First-principles data

compound & symmetry & system & theory & remark & result \\
\hline
Ra2SrSe3 & P-3m1 & interstitial H & r²SCAN+rVV10 with HSE06 band edges & - & E(+/-) - E$_{VBM}$ 1.62 eV; E$_{CBM}$ - E(+/-) 1.34 eV \\
monoclinic calcium zirconium oxide Ca$_{2}$Zr$_{3}$O$_{8}$ & C2/m, No. 12 & Ca vacancy & r²SCAN with HSE06 band edges & further charges may be stable & E(3+/-) - E$_{VBM}$ 1.15 eV; E$_{CBM}$ - E(3+/-) 4.24 eV; E(-/2-) - E$_{VBM}$ 1.45 eV; E$_{CBM}$ - E(-/2-) 3.94 eV \\
perovskite YGaO3 & Pnma & interstitial Ga & DD-RSH-CAM & further charges may be stable & E(3+/2+) - E$_{VBM}$ 4.71 eV; E$_{CBM}$ - E(3+/2+) 2.29 eV; E(2+/+) - E$_{VBM}$ 5.96 eV; E$_{CBM}$ - E(2+/+) 1.04 eV \\
scheelite-type MoCaO$_{4}$ & I4$_{1}$/a, No. 88 & H interstitial defect & hybrid DFT (HSE06) & - & E(+/0) - E$_{VBM}$ 3.71 eV; E$_{CBM}$ - E(+/0) 1.35 eV; E(0/-) - E$_{VBM}$ 4.98 eV; E$_{CBM}$ - E(0/-) 0.08 eV \\
m-HfO$_{2}$ & - & substitutional Mg impurity at the Hf site complexed with a substitutional Y impurity at the Hf site & hybrid DFT (HSE06) & the host may rearrange around Mg_Hf–Y_Hf(+2); the host may rearrange around Mg_Hf–Y_Hf(+1) & E(2+/+) - E$_{VBM}$ 0.16 eV; E$_{CBM}$ - E(2+/+) 5.53 eV \\
wolframite-type TaGaO$_{4}$ & P2/c, No. 13 & H interstitial defect & hybrid DFT (HSE06) & further charges may be stable & E(+/0) - E$_{VBM}$ 4.84 eV; E$_{CBM}$ - E(+/0) 0.34 eV; E(0/-) - E$_{VBM}$ 5.00 eV; E$_{CBM}$ - E(0/-) 0.18 eV \\
1T-HfS2 & P-3m1 & Sc on Hf's site & r²SCAN+rVV10 with HSE06 band edges & - & E(0/-) - E$_{VBM}$ 0.03 eV; E$_{CBM}$ - E(0/-) 1.83 eV \\
chalcopyrite SnMgSb$_{2}$ & - & substitutional Nb impurity at the Sn site & hybrid DFT (HSE06) & - & E(+/0) - E$_{VBM}$ 0.12 eV; E$_{CBM}$ - E(+/0) 0.90 eV; E(0/-) - E$_{VBM}$ 0.73 eV; E$_{CBM}$ - E(0/-) 0.29 eV \\
celestine (SrSO$_{4}$) & - & substitutional F impurity at the O site, site 4c at 0.2 0.25 0.54 & r²SCAN with HSE06 band edges & - & E(0/-) - E$_{VBM}$ 3.60 eV; E$_{CBM}$ - E(0/-) 4.50 eV \\
hexagonal zinc telluride ZnTe & P6$_{3}$mc, No. 186 & Zn self-interstitial & hybrid DFT (HSE06) & further charges may be stable & E(2+/+) - E$_{VBM}$ 0.97 eV; E$_{CBM}$ - E(2+/+) 1.36 eV; E(+/0) - E$_{VBM}$ 1.12 eV; E$_{CBM}$ - E(+/0) 1.21 eV \\
beta-AgVO3 & Cm & Si on V's site, site 2a at 0.87 0 0.3 & r²SCAN with HSE06 band edges & - & E(0/-) - E$_{VBM}$ 0.81 eV; E$_{CBM}$ - E(0/-) 2.04 eV \\
orthorhombic indium vanadium oxide InVO$_{4}$ & Cmcm, No. 63 & In on the vanadium site & r²SCAN with HSE06 band edges & - & E(3+/2+) - E$_{VBM}$ 0.44 eV; E$_{CBM}$ - E(3+/2+) 4.27 eV; E(2+/+) - E$_{VBM}$ 1.75 eV; E$_{CBM}$ - E(2+/+) 2.96 eV \\